First-principles data

crystal, system, functional, remark, result
(0001) surface of ruthenium with every fcc hollow occupied by one hydrogen atom, "C atom (in C6H16N, which has no bond to the surface; bonded to 3 H and C; one of 3 alike) of reacted NEt3 (turned into C6H16N (with H from the slab, with no bond to the surface)), coverage 0.99 per nm²", r²SCAN ΔSCF on r²SCAN+rVV10 geometries, "not checked against measurements; other products may be lower; the hole is probably overscreened in this small cell; a charge-transfer final state, so the main line may lie higher", "core-level C 1s binding-energy shift (relative to C bonded to 3 H and C in gaseous NEt3, after adding the adsorbate-free surface's work function) 0.95 eV; final-state (screening) part of the C 1s shift (relative to C bonded to 3 H and C in gaseous NEt3, after adding the adsorbate-free surface's work function) -1.52 eV"
"silanol-terminated SiO2 (α-cristobalite, (101) face) with 4.9 single ≡Si–OH sites per nm²", "C atom (in C4H11NSi; bonded to 3 H and Si) of the adsorbed product of the step O-SiMe2(NMe2)* + H → O-SiMe(NMe2)(CH2)* + H2 (earlier: SiMe2(NMe2)2 binds at O-H and loses NMe2 as HNMe2), coverage 0.61 per nm²", HSE06 ΔSCF on r²SCAN+rVV10 geometries, not checked against measurements; the product may have lower forms, core-level C 1s binding-energy shift (relative to C bonded to 3 H and Si in gaseous SiMe2(NMe2)2) 0.40 eV
bare Mo(110), "C atom (bonded to H, 2 C and Zr; one of 5 alike) of intact adsorbed ZrCp(NMe2)3, coverage 0.89 per nm²", PBEsol ΔSCF on r²SCAN+rVV10 geometries, "not checked against measurements; the hole is probably overscreened in this small cell; a charge-transfer final state, so the main line may lie higher", "core-level C 1s binding-energy shift (relative to C bonded to H, 2 C and Zr in gaseous ZrCp(NMe2)3, after adding the adsorbate-free surface's work function) -0.01 eV"
hydroxylated m-HfO2(-111) slab with 2.3 singly coordinated and 2.3 bridge-bonded OH groups per nm² of surface, "C atom (bonded to 3 H and O; one of 4 alike) of intact adsorbed Hf(OMe)4, coverage 0.76 per nm²", r²SCAN ΔSCF on r²SCAN+rVV10 geometries, not checked against measurements; a bond of the surface opens, core-level C 1s binding-energy shift (relative to C bonded to 3 H and O in gaseous Hf(OMe)4) -0.82 eV; initial-state part of the C 1s shift (relative to C bonded to 3 H and O in gaseous Hf(OMe)4) 0.42 eV; final-state (screening) part of the C 1s shift (relative to C bonded to 3 H and O in gaseous Hf(OMe)4) -1.24 eV
bare amorphous InGaZnO4, "C atom (bonded to H, N and C; one of 2 alike) of intact adsorbed pyridine, coverage 0.86 per nm²", HSE06 ΔSCF on r²SCAN+rVV10 geometries, "not checked against measurements; one small patch, and a learned potential made the glass", "core-level C 1s binding-energy shift (relative to C bonded to H, N and C in gaseous pyridine) 0.62 eV"
clean TiN(100), "C atom (bonded to 3 H and In; one of 3 alike) of intact adsorbed InMe3, coverage 0.86 per nm²", RPBE ΔSCF on r²SCAN+rVV10 geometries, not checked against measurements; the hole is probably overscreened in this small cell, "core-level C 1s binding-energy shift (relative to C bonded to 3 H and In in gaseous InMe3, after adding the adsorbate-free surface's work function) -2.21 eV"
Ir(111) slab with a p(2×2) array of O adatoms in threefold fcc positions (¼ monolayer), "C atom (bonded to O and 2 C, and to O of the surface) of intact adsorbed hexafluoroacetylacetone (enol), coverage 0.98 per nm²", PBEsol ΔSCF on r²SCAN+rVV10 geometries, not checked against measurements; a bond of the surface opens, "core-level C 1s binding-energy shift (relative to C bonded to O and 2 C in gaseous Hhfac, 1.31, 1.36 and 1.52 Å from its heavy neighbours, after adding the adsorbate-free surface's work function) -1.00 eV"
bare Si(100) in the p(2×2) buckled-dimer reconstruction, "C atom (bonded to 2 F and C, and to Si of the surface; one of 2 alike) of intact adsorbed hexafluorobutadiene, coverage 0.85 per nm²", HSE06 ΔSCF on r²SCAN+rVV10 geometries, not checked against measurements, core-level C 1s binding-energy shift (relative to C bonded to 2 F and C in gaseous C4F6) -3.09 eV